Computed values

| formula | space group | case | functional | remark | substitution energy E$_{sub}$ [eV] |
|---|---|---|---|---|---|
| rhombohedral Al$_{4}$In$_{4}$P$_{4}$Sb$_{3}$As | R3m | Mg$_\text{In}$ (next to 3 P and 1 Sb), 1 of 8 replaced | GGA-PBE | - | -0.06 |
| rock-salt lithium chloride | Fm$\bar{3}$m | Mg$_\text{Li}$, 1 of 27 replaced | SevenNet-l3i5 (machine-learned potential) | - | -0.14 |
| rhombohedral Zn$_{2}$MgS$_{3}$ | R3m | Al$_\text{Zn}$ (site 3 of 4), 1 of 16 replaced | GGA-PBE | - | 0.94 |
| rhombohedral InTl | R$\bar{3}$m | Ag$_\text{Tl}$, 1 of 16 replaced | PET-OMat-S (machine-learned potential) | - | 0.22 |
| rhombohedral Zr$_{3}$Ge$_{3}$N$_{8}$ | R3 | Sc$_\text{Zr}$, 1 of 6 replaced | GGA-PBEsol | - | 1.34 |
| rhombohedral AgCrSe$_{2}$ (silver chromium diselenide) | R3m | Rb$_\text{Ag}$, 1 of 7 replaced | SevenNet-0 (machine-learned potential) | - | -1.32 |
| zinc-blende cadmium selenide | - | In$_\text{Cd}$, 1 of 16 replaced | GGA-PBE | doubtful: it includes the strain energy of another functional's geometry | 0.63 |
| Cd4Te3Se | P-43m | P substituting for Se, 1 in 4 | GGA-PBEsol | - | 1.70 |
| delta′-niobium nitride | - | O$_\text{N}$, 1 of 18 replaced | SevenNet-0 (machine-learned potential) | - | -1.09 |
| monoclinic GeSi$_{2}$N$_{4}$ | Pm | In$_\text{Si}$ (site 4 of 4), 1 of 8 replaced | GGA-PBE | - | 5.33 |
| 9R lithium metal | R$\bar{3}$m | Cd$_\text{Li}$ (site 1 of 2), 1 of 48 replaced | SevenNet-l3i5 (machine-learned potential) | - | -0.75 |
| InScGa2O6 | R3 | Ge substituting for Sc, 1 in 4 | r2SCAN meta-GGA | - | 7.26 |
| PtPd2NiSi2 | P-4m2 | Ag substituting for Pt, 1 in 4 | GGA-PBEsol | - | 1.75 |
| orthorhombic Sn$_{3}$GeO$_{8}$ | Immm | Bi$_\text{Sn}$ (site 2 of 2), 1 of 6 replaced | MACE-MPA-0 (machine-learned potential) | - | 2.58 |
| rhombohedral NaKI$_{2}$ | R$\bar{3}$m | Te$_\text{I}$, 1 of 14 replaced | GGA-PBEsol | - | 2.74 |
| zinc-blende GaP | F-43m | Si substituting for P, 1 in 16 | GGA-PBEsol | - | 1.69 |